Relaxed structures from a DFT study of these cases:
- an O vacancy with added F near the interface of amorphous SiO2 on β-Ga2O3(-201)
- an O vacancy near the interface of amorphous SiO2 on β-Ga2O3(-201)

They can include metastable forms and reference structures, such as a clean host or a free molecule. Learned potentials proposed many of the starting structures, and made any amorphous part.

A periodic cell (FGa60O156Si33, charge +3), relaxed in r2SCAN:
250
Lattice="10.5862 0 0 0.3246 10.5813 0 0 0 27.0751" pbc="T T T"
Ga 7.95 0.532 0.4
Ga 4.016 6.713 0.354
Ga 10.248 2.797 0.635
Ga 1.713 4.69 0.694
O 9.748 1.02 0.842
O 5.765 7.082 0.867
O 8.009 9.322 0.892
O 3.455 5.07 0.998
O 2.176 0.207 1.073
O 1.417 2.941 1.105
O 8.871 6.425 1.099
O 10.669 8.809 1.239
Ga 6.33 8.752 1.263
O 2.984 7.913 1.388
O 5.118 10.057 1.439
O 6.923 1.594 1.455
O 4.123 2.333 1.517
O 6.271 4.408 1.511
O 9.065 3.77 1.601
O 0.774 5.93 1.663
Ga 5.308 1.115 2.348
Ga 4.517 4.049 2.301
Ga 6.583 6.069 2.337
Ga 8.981 8.384 2.277
Ga 3.489 9.55 2.323
Ga 0.4 10.567 2.274
Ga 2.437 2 2.374
Ga 7.446 3.175 2.363
Ga 1.418 7.491 2.431
Ga 9.67 5.388 2.572
O 7.147 7.925 2.961
O 0.765 1.435 3.281
O 1.663 9.277 3.289
O 9.471 9.975 3.279
O 3.478 0.691 3.422
O 5.071 5.634 3.415
O 10.015 7.226 3.423
O 5.764 2.84 3.485
O 2.965 3.562 3.456
O 7.928 5.224 3.469
O 6.331 0.041 3.641
O 4.492 8.502 3.636
O 8.521 2.206 3.689
O 0.134 4.3 3.735
O 2.286 6.463 3.776
Ga 8.002 0.532 4.199
Ga 10.229 2.604 4.218
Ga 1.834 4.746 4.263
Ga 4.004 6.844 4.255
Ga 6.145 8.982 4.25
Ga 1.527 9.424 5.198
Ga 3.395 0.937 5.278
Ga 5.585 3.072 5.304
Ga 7.768 5.206 5.32
Ga 9.932 7.31 5.296
O 1.036 7.766 5.839
O 3.205 9.838 5.825
O 5.076 1.393 5.875
O 7.275 3.534 5.888
O 9.462 5.636 5.898
O 0.044 0.042 5.999
O 6.581 6.411 6.033
O 8.727 8.507 6
O 7.869 0.698 6.068
O 2.25 2.144 6.074
O 10.085 2.8 6.086
O 4.428 4.258 6.095
O 1.676 4.912 6.117
O 3.84 7.027 6.101
O 6.002 9.147 6.076
Ga 9.392 10.038 7.043
Ga 6.1 0.358 7.123
Ga 0.691 1.562 7.087
Ga 8.299 2.459 7.101
Ga 2.879 3.674 7.137
Ga 10.498 4.551 7.125
Ga 5.049 5.802 7.116
Ga 2.078 6.672 7.09
Ga 7.202 7.923 7.105
Ga 4.234 8.801 7.097
O 9.499 1.224 8.101
O 3.282 5.434 8.136
O 0.536 6.096 8.143
O 5.444 7.561 8.101
O 2.688 8.215 8.114
O 7.613 9.679 8.087
O 4.855 10.352 8.118
O 6.766 1.876 8.187
O 1.106 3.33 8.163
O 8.943 3.957 8.197
O 1.705 0.508 8.325
O 6.095 4.741 8.344
O 8.249 6.838 8.32
O 10.419 8.968 8.258
O 3.924 2.625 8.387
Ga 7.775 5.173 8.938
Ga 9.942 7.299 8.85
Ga 1.518 9.412 8.862
Ga 3.383 0.955 8.961
Ga 5.603 3.08 8.986
Ga 9.361 1.385 9.948
Ga 7.457 9.856 9.947
Ga 0.957 3.49 10.033
Ga 3.149 5.566 9.988
Ga 5.282 7.717 9.956
O 6.994 8.145 10.439
O 9.172 10.286 10.422
O 4.84 6.025 10.505
O 0.434 1.829 10.585
O 2.65 3.911 10.612
O 9.836 7.395 10.713
O 4.193 8.983 10.684
O 1.352 9.493 10.705
O 6.014 0.409 10.832
O 3.186 1.155 10.795
O 5.627 3.286 10.846
O 7.652 5.282 10.822
O 2.048 6.816 10.79
O 10.351 4.649 10.903
O 8.346 2.338 11.282
Ga 10.232 9.232 11.632
Ga 0.479 6.248 11.701
Ga 7.972 7.123 11.658
Ga 2.693 8.411 11.749
Ga 5.782 4.999 11.84
Ga 1.496 0.776 11.875
Ga 4.739 10.5 11.941
Ga 6.498 1.895 11.953
Ga 3.577 2.874 12.016
Ga 8.793 4.189 11.979
O 8.651 8.729 12.532
O 10.43 0.214 12.663
O 6.351 6.578 12.727
O 2.983 10.078 12.678
O 4.815 1.651 12.77
O 4.213 4.487 12.837
O 0.76 8.003 12.847
O 1.967 2.355 12.932
Ga 9.204 1.466 13.034
O 1.433 5.205 12.971
O 9.02 6.074 12.958
O 3.706 7.375 13.024
O 7.066 3.833 13.128
O 5.719 9.461 13.231
O 7.53 0.834 13.394
O 9.732 3.191 13.353
Ga 3.095 5.77 13.535
Ga 7.49 9.606 13.622
Ga 0.892 3.603 13.75
Ga 5.371 7.762 13.893
Si 8.492 6.709 14.443
Si 0.647 8.015 14.487
O 7.372 7.919 14.627
Si 7.091 4.034 14.775
O 1.733 6.902 14.948
O 9.831 7.42 15.049
O 1.009 9.463 15.106
O 7.954 5.357 15.186
O 9.627 0.919 15.409
O 5.597 4.23 15.354
O 7.665 2.689 15.49
O 0.842 4.268 15.463
O 4.615 7.694 15.567
O 3.238 5.258 15.675
Si 1.606 5.592 15.928
Si 0.29 0.074 16.122
Si 8.26 1.383 16.183
O 3.508 2.795 16.253
Si 4.323 4.182 16.317
O 7.329 0.056 16.375
O 1.429 1.173 16.464
Si 4.556 8.222 17.058
Si 2.472 2.122 17.296
O 1.028 6.206 17.271
O 5.954 8.958 17.402
O 3.445 9.341 17.49
O 10.607 9.97 17.459
O 8.663 1.74 17.717
Si 7.06 10.007 17.774
O 4.709 4.53 17.851
O 4.219 7.05 18.139
O 1.756 3.281 18.204
O 8.042 4.255 18.18
O 3.411 1.245 18.272
O 9.204 6.55 18.508
O 6.189 0.756 18.608
Si 0.248 6.554 18.637
Si 8.704 2.928 18.75
O 8.038 9.226 18.81
Si 3.379 10.336 18.764
Si 4.912 5.801 18.861
O 6.495 6.195 18.968
Si 0.491 9.62 18.979
Si 7.993 5.643 19.06
O 0.666 8.021 19.138
O 1.84 10.431 19.233
O 10.088 3.039 19.46
Si 0.949 3.77 19.532
O 0.725 5.366 19.614
O 7.598 2.464 20.047
Si 6.433 1.158 20.13
O 4.264 9.994 20.104
O 10.024 10.18 20.082
O 4.254 5.47 20.312
Si 8.557 9.543 20.32
O 8.296 5.225 20.601
F 5.265 1.864 20.855
O 1.519 3.352 20.938
O 7.186 0.043 20.959
O 8.061 2.73 21.432
O 8.642 8.329 21.367
O 2.781 1.236 21.58
O 2.28 9.227 21.592
Si 3.535 10.272 21.558
Si 7.639 4.361 21.79
O 6.059 4.452 21.803
Si 4.517 4.956 21.852
Si 2.373 2.691 22.113
O 3.621 3.694 22.313
Si 9.151 8.407 22.926
O 4.427 10.062 22.902
O 4.318 6.126 22.95
O 10.766 8.178 22.963
Si 1.554 9.01 23.026
O 8.293 4.678 23.207
O 1.47 2.524 23.46
O 8.791 9.891 23.487
O 1.288 10.512 23.549
O 8.403 7.252 23.744
O 2.702 8.403 23.99
Si 0.792 1.328 24.314
Si 7.887 5.828 24.308
Si 4.078 9.252 24.28
Si 4.894 6.565 24.426
O 6.307 5.791 24.54
O 5.25 8.165 24.477
O 9.776 1.434 24.555
Si 8.785 0.148 24.845
O 3.888 10.186 25.622
O 7.561 0.699 25.713
O 8.555 5.497 25.713
O 3.899 6.308 25.663
O 1.497 1.233 25.786
O 9.82 9.619 25.82
O 10.579 7.134 26.259
O 1.691 9.171 26.313
Si 2.54 10.534 26.502
Si 10.804 8.676 26.648
O 10.663 4.535 26.73
Si 9.663 5.897 26.794

A periodic cell (FGa60O156Si33, net moment 1 μB), relaxed in r2SCAN:
250
Lattice="10.5862 0 0 0.3246 10.5813 0 0 0 27.0751" pbc="T T T"
Ga 4.088 6.851 0.33
Ga 8 0.605 0.382
Ga 10.272 2.898 0.646
Ga 1.769 4.768 0.703
O 9.791 1.114 0.842
O 3.522 5.171 0.852
O 5.823 7.186 0.895
O 8.052 9.404 0.893
O 8.98 6.548 1.046
O 1.432 3.035 1.135
O 2.08 0.34 1.224
Ga 6.379 8.85 1.328
O 10.769 8.901 1.262
O 6.947 1.651 1.419
O 3.028 8.016 1.39
O 4.123 2.387 1.484
O 6.302 4.484 1.462
O 5.136 10.123 1.521
O 9.076 3.87 1.573
O 0.839 5.99 1.689
Ga 4.568 4.095 2.228
Ga 0.158 0.086 2.285
Ga 5.323 1.22 2.348
Ga 7.451 3.247 2.314
Ga 6.591 6.114 2.328
Ga 9.042 8.465 2.266
Ga 2.483 2.101 2.418
Ga 1.476 7.556 2.445
Ga 3.53 9.619 2.426
Ga 9.7 5.468 2.538
O 7.208 8 2.972
O 0.798 1.527 3.323
O 1.713 9.323 3.335
O 9.53 10.058 3.262
O 2.99 3.684 3.411
O 7.962 5.319 3.45
O 5.086 5.688 3.387
O 10.052 7.294 3.415
O 3.497 0.75 3.468
O 5.791 2.881 3.464
O 6.374 0.099 3.637
O 8.542 2.281 3.657
O 0.141 4.384 3.733
O 4.548 8.541 3.674
O 2.328 6.538 3.792
Ga 8.041 0.608 4.175
Ga 10.237 2.687 4.208
Ga 1.852 4.821 4.245
Ga 4.053 6.877 4.271
Ga 6.206 9.043 4.266
Ga 1.546 9.428 5.233
Ga 3.419 0.941 5.314
Ga 5.599 3.086 5.273
Ga 7.778 5.231 5.296
Ga 9.94 7.327 5.287
O 3.223 9.841 5.849
O 5.103 1.411 5.879
O 7.29 3.558 5.868
O 9.469 5.654 5.892
O 1.034 7.774 5.856
O 0.055 0.046 6.01
O 6.583 6.424 6.015
O 8.726 8.519 5.985
O 7.894 0.721 6.051
O 2.26 2.149 6.08
O 10.098 2.817 6.077
O 4.44 4.262 6.08
O 1.683 4.919 6.105
O 3.853 7.034 6.11
O 6.02 9.169 6.086
Ga 9.393 10.045 7.036
Ga 6.102 0.365 7.127
Ga 0.703 1.565 7.087
Ga 8.307 2.464 7.076
Ga 2.899 3.673 7.123
Ga 10.512 4.549 7.11
Ga 5.057 5.795 7.104
Ga 2.087 6.67 7.088
Ga 7.204 7.928 7.103
Ga 4.238 8.804 7.123
O 9.504 1.222 8.086
O 3.28 5.417 8.12
O 0.542 6.085 8.131
O 5.453 7.552 8.094
O 2.688 8.203 8.113
O 7.621 9.681 8.08
O 4.862 10.358 8.119
O 6.785 1.88 8.175
O 1.108 3.317 8.159
O 8.958 3.952 8.173
O 10.414 8.957 8.246
O 1.709 0.492 8.321
O 6.104 4.724 8.317
O 8.252 6.821 8.289
O 3.926 2.615 8.376
Ga 9.943 7.284 8.829
Ga 7.781 5.153 8.909
Ga 1.517 9.396 8.858
Ga 3.384 0.947 8.977
Ga 5.603 3.069 8.969
Ga 9.347 1.349 9.928
Ga 7.426 9.83 9.949
Ga 0.954 3.43 10.035
Ga 3.127 5.533 9.975
Ga 5.269 7.679 9.957
O 6.992 8.101 10.405
O 9.151 10.255 10.405
O 4.822 5.975 10.467
O 0.414 1.776 10.581
O 2.633 3.884 10.612
O 9.819 7.315 10.682
O 4.182 8.93 10.676
O 1.317 9.433 10.692
O 5.972 0.378 10.813
O 3.149 1.152 10.79
O 5.613 3.245 10.825
O 7.661 5.207 10.782
O 2.024 6.78 10.753
O 10.356 4.582 10.925
O 8.315 2.296 11.261
Ga 7.979 7.046 11.605
Ga 10.221 9.179 11.604
Ga 0.495 6.186 11.686
Ga 2.693 8.375 11.738
Ga 5.738 4.931 11.8
Ga 1.489 0.704 11.902
Ga 6.422 1.849 11.975
Ga 3.546 2.807 12.01
Ga 8.771 4.142 11.984
Ga 4.665 10.459 11.953
O 8.651 8.655 12.466
O 10.383 0.171 12.645
O 6.371 6.482 12.627
O 2.94 10.008 12.69
O 4.761 1.594 12.789
O 4.2 4.426 12.836
O 0.698 7.865 12.822
Ga 9.125 1.412 12.926
O 1.93 2.311 12.928
O 8.972 5.954 12.944
O 1.421 5.162 13.008
O 3.653 7.289 12.991
O 6.979 3.692 13.159
O 5.7 9.381 13.179
O 7.478 0.753 13.34
O 9.686 3.107 13.347
Ga 7.478 9.52 13.54
Ga 3.095 5.693 13.59
Ga 0.845 3.544 13.734
Ga 5.384 7.643 13.712
Si 8.408 6.58 14.418
Si 0.555 7.891 14.456
O 7.379 7.855 14.529
Si 6.982 3.87 14.817
O 0.866 9.389 14.934
O 9.775 7.231 15.041
O 1.664 6.869 15.052
O 7.788 5.257 15.158
O 0.73 4.198 15.445
O 4.816 7.241 15.392
O 7.649 2.554 15.511
O 5.487 3.969 15.474
O 9.238 0.386 15.602
O 3.134 5.155 15.632
Si 1.498 5.505 15.943
Si 0.471 10.446 16.084
O 1.118 1.159 16.281
Si 8.088 1.266 16.379
O 3.215 2.783 16.392
Si 4.166 4.083 16.378
Si 4.835 8.035 16.756
O 3.887 9.377 16.833
O 6.837 0.356 16.875
O 6.36 8.484 17.146
Si 2.096 2.016 17.278
O 0.945 5.952 17.368
O 0.502 9.56 17.425
O 8.894 1.716 17.697
O 4.468 4.558 17.901
O 4.221 7.133 17.978
Si 6.734 9.802 17.994
O 2.993 1.065 18.202
O 8.105 4.151 18.156
O 1.287 2.975 18.313
Si 3.794 10.123 18.284
Si 10.741 6.289 18.744
O 9.12 6.447 18.675
Si 8.441 2.733 18.848
Si 4.848 5.891 18.78
O 6.447 6.11 18.777
O 5.348 10.155 18.816
Si 0.984 9.22 18.932
O 7.986 9.542 19
Si 7.885 5.473 19.072
O 2.574 9.45 19.141
O 0.731 7.674 19.293
O 7.064 2.217 19.541
Si 0.609 3.463 19.715
O 0.507 5.074 19.733
O 9.708 2.83 19.846
O 10.543 10.118 19.824
O 4.249 5.828 20.285
Si 8.993 9.81 20.252
O 7.888 4.978 20.611
Si 6.937 1.576 21.036
O 1.407 3.085 21.048
O 8.095 0.468 21.093
O 5.479 0.918 21.261
O 9.1 8.574 21.296
F 5.978 7.508 21.723
O 3.296 10.311 21.717
Si 4.402 5.575 21.887
Si 7.299 4.372 21.995
O 7.338 2.753 22.066
Si 4.133 0.83 22.153
O 3.535 2.313 22.192
O 5.726 4.709 22.159
Si 2.332 3.358 22.34
O 3.036 4.818 22.351
O 0.869 8.813 22.546
Si 9.8 8.69 22.758
Si 2.155 9.797 22.817
O 4.465 6.859 22.956
O 8.259 4.96 23.142
O 1.192 0.602 23.318
O 9.27 10.051 23.484
O 9.27 7.396 23.583
O 4.569 0.506 23.677
O 1.459 3.12 23.713
O 3.072 9.19 24.003
Si 8.256 6.237 24.132
O 6.703 6.584 24.342
Si 0.925 1.746 24.402
Si 5.229 7.185 24.437
Si 4.405 9.899 24.635
O 5.532 8.764 24.668
O 9.933 1.624 24.76
Si 8.998 0.265 24.89
O 8.751 5.794 25.587
O 4.235 6.692 25.589
O 7.68 0.742 25.664
O 1.683 1.455 25.821
O 9.923 9.701 25.893
O 4.083 10.482 26.112
O 0.249 7.238 26.304
O 1.802 9.398 26.319
Si 2.264 0.186 26.667
O 0.142 4.636 26.711
Si 0.374 8.792 26.685
Si 9.806 6.045 26.76

A periodic cell (FGa60O156Si33, charge +1), relaxed in r2SCAN:
250
Lattice="10.5862 0 0 0.3246 10.5813 0 0 0 27.0751" pbc="T T T"
Ga 3.972 6.877 0.327
Ga 7.954 0.656 0.457
Ga 10.211 2.93 0.641
Ga 1.691 4.801 0.675
O 9.751 1.145 0.864
O 3.445 5.191 0.894
O 5.729 7.203 0.859
O 7.976 9.438 0.883
O 1.394 3.043 1.064
O 8.855 6.572 1.129
O 2.022 0.316 1.151
O 10.658 8.92 1.237
Ga 6.3 8.866 1.274
O 2.946 8.042 1.402
O 6.895 1.685 1.493
O 4.084 2.414 1.497
O 6.247 4.504 1.479
O 5.083 10.154 1.514
O 9.024 3.892 1.595
O 0.752 6.028 1.657
Ga 4.496 4.143 2.243
Ga 0.098 0.088 2.268
Ga 6.55 6.156 2.308
Ga 8.968 8.469 2.259
Ga 5.273 1.228 2.377
Ga 2.411 2.115 2.378
Ga 7.406 3.285 2.364
Ga 1.4 7.575 2.442
Ga 3.466 9.639 2.392
Ga 9.646 5.485 2.575
O 7.135 8.011 2.949
O 9.462 10.07 3.249
O 0.754 1.541 3.291
O 1.645 9.345 3.321
O 3.442 0.774 3.44
O 2.933 3.683 3.399
O 5.039 5.721 3.373
O 10.004 7.311 3.428
O 5.725 2.92 3.479
O 7.896 5.306 3.462
O 6.315 0.118 3.658
O 8.498 2.297 3.683
O 10.694 4.388 3.727
O 4.481 8.57 3.664
O 2.271 6.544 3.775
Ga 7.993 0.616 4.179
Ga 10.204 2.69 4.207
Ga 1.813 4.83 4.247
Ga 3.993 6.904 4.255
Ga 6.144 9.052 4.25
Ga 1.518 9.438 5.223
Ga 3.388 0.951 5.295
Ga 5.571 3.091 5.296
Ga 7.752 5.23 5.309
Ga 9.922 7.332 5.298
O 3.198 9.852 5.838
O 5.071 1.411 5.877
O 7.263 3.557 5.881
O 9.448 5.654 5.887
O 1.019 7.783 5.855
O 0.031 0.055 6.003
O 6.563 6.426 6.023
O 8.711 8.523 5.994
O 7.868 0.722 6.057
O 2.239 2.158 6.072
O 10.08 2.821 6.075
O 4.413 4.272 6.081
O 1.664 4.926 6.103
O 3.831 7.042 6.101
O 5.999 9.165 6.078
Ga 9.379 10.047 7.036
Ga 6.089 0.364 7.121
Ga 0.686 1.57 7.079
Ga 8.29 2.464 7.08
Ga 2.877 3.678 7.122
Ga 10.494 4.553 7.109
Ga 5.039 5.801 7.102
Ga 2.072 6.677 7.088
Ga 7.191 7.929 7.099
Ga 4.224 8.807 7.106
O 9.493 1.224 8.084
O 3.27 5.423 8.119
O 0.53 6.088 8.124
O 5.44 7.554 8.092
O 2.682 8.21 8.111
O 7.611 9.68 8.08
O 4.851 10.352 8.112
O 6.766 1.877 8.173
O 1.1 3.321 8.153
O 8.945 3.952 8.169
O 10.409 8.961 8.248
O 1.695 0.499 8.315
O 6.09 4.728 8.32
O 8.243 6.824 8.292
O 3.916 2.618 8.372
Ga 9.936 7.286 8.827
Ga 7.771 5.154 8.907
Ga 1.511 9.401 8.853
Ga 3.376 0.947 8.951
Ga 5.595 3.069 8.968
Ga 9.361 1.341 9.927
Ga 7.458 9.816 9.949
Ga 0.968 3.429 10.028
Ga 3.144 5.52 9.974
Ga 5.29 7.667 9.952
O 7.007 8.094 10.411
O 9.181 10.243 10.406
O 4.835 5.971 10.475
O 0.435 1.768 10.571
O 2.659 3.861 10.597
O 2.038 6.767 10.748
O 9.845 7.317 10.681
O 4.199 8.921 10.678
O 1.352 9.436 10.697
O 6.009 0.373 10.811
O 3.184 1.108 10.78
O 5.619 3.234 10.829
O 7.672 5.198 10.782
O 10.368 4.576 10.906
O 8.34 2.281 11.257
Ga 8.003 7.04 11.608
Ga 10.25 9.169 11.611
Ga 0.504 6.173 11.69
Ga 2.706 8.334 11.733
Ga 5.768 4.928 11.799
Ga 1.504 0.704 11.873
Ga 4.732 10.437 11.921
Ga 6.475 1.849 11.974
Ga 3.587 2.811 11.998
Ga 8.796 4.129 11.977
O 8.68 8.647 12.463
O 6.406 6.471 12.633
O 10.425 0.154 12.656
O 2.981 10 12.662
O 4.797 1.579 12.767
O 4.235 4.418 12.835
O 0.755 7.864 12.826
Ga 9.167 1.396 12.945
O 1.98 2.282 12.895
O 9.027 5.955 12.926
O 1.464 5.133 12.966
O 3.689 7.285 12.998
O 7.045 3.674 13.148
O 5.743 9.37 13.167
O 7.519 0.738 13.345
O 9.736 3.094 13.323
Ga 3.122 5.684 13.593
Ga 7.52 9.507 13.555
Ga 0.898 3.515 13.698
Ga 5.424 7.636 13.717
Si 8.478 6.572 14.416
O 7.439 7.841 14.529
Si 0.63 7.86 14.467
Si 7.085 3.848 14.811
O 1.723 6.792 15.014
O 9.839 7.222 15.038
O 0.978 9.329 14.997
O 7.889 5.235 15.144
O 0.842 4.12 15.411
O 4.909 7.282 15.414
O 7.762 2.527 15.489
O 5.596 3.965 15.457
O 9.371 0.359 15.638
O 3.231 5.137 15.625
Si 1.584 5.432 15.927
Si 0.608 10.418 16.133
O 1.278 1.124 16.214
Si 8.223 1.263 16.389
O 3.366 2.757 16.353
Si 4.282 4.078 16.369
Si 4.97 8.066 16.785
O 6.983 0.358 16.914
O 4.052 9.425 16.86
Si 2.224 2 17.218
O 6.494 8.502 17.205
O 0.988 5.853 17.328
O 0.688 9.622 17.526
O 9.024 1.761 17.686
O 4.591 4.567 17.884
O 4.343 7.146 17.977
Si 6.87 9.827 18.05
O 3.097 1.093 18.207
O 1.368 2.982 18.183
O 8.205 4.182 18.188
Si 3.949 10.171 18.311
Si 0.306 6.222 18.749
O 9.275 6.447 18.74
Si 4.957 5.898 18.779
O 6.561 6.127 18.817
Si 8.579 2.762 18.851
O 5.494 10.227 18.856
Si 1.188 9.147 19.017
Si 8.008 5.503 19.113
O 8.083 9.578 19.106
O 0.989 7.575 19.205
O 2.768 9.455 19.167
O 7.246 2.238 19.617
Si 0.773 3.408 19.637
O 0.704 5.018 19.736
O 9.856 2.847 19.823
O 10.664 9.901 19.924
O 4.335 5.857 20.268
Si 9.114 9.777 20.352
O 8.033 5.058 20.666
O 1.637 2.863 20.862
O 8.514 0.583 21.104
Si 7.316 1.637 21.131
F 4.03 10.322 21.373
O 5.958 0.899 21.533
O 8.947 8.604 21.476
O 1.877 8.735 21.496
Si 4.399 5.488 21.856
Si 7.379 4.428 22.008
O 5.778 4.65 22.039
O 3.769 2.226 22.122
O 7.65 2.842 22.132
Si 4.51 0.827 22.187
Si 2.469 3.164 22.204
O 3.061 4.658 22.235
O 4.418 6.72 22.908
Si 1.676 9.332 22.968
O 1.149 0.357 23.115
Si 9.222 8.714 23.076
O 8.158 5.08 23.241
O 10.844 8.605 23.376
O 1.545 2.868 23.52
O 8.711 10.167 23.593
O 4.54 0.374 23.723
O 8.437 7.577 23.883
O 2.964 9.052 23.905
Si 0.928 1.534 24.203
Si 7.835 6.159 24.38
Si 4.911 6.996 24.443
O 9.931 1.563 24.559
O 5.4 8.553 24.58
Si 4.3 9.718 24.57
O 6.26 6.151 24.661
Si 8.835 0.399 24.913
O 3.824 6.732 25.601
O 1.653 1.278 25.652
O 7.666 1.041 25.786
O 8.499 5.705 25.758
O 9.781 9.8 25.878
O 3.988 10.247 26.076
O 10.553 7.272 26.265
O 1.654 9.304 26.273
Si 2.18 0.061 26.596
Si 10.774 8.812 26.648
O 10.621 4.669 26.722
Si 9.64 6.041 26.816
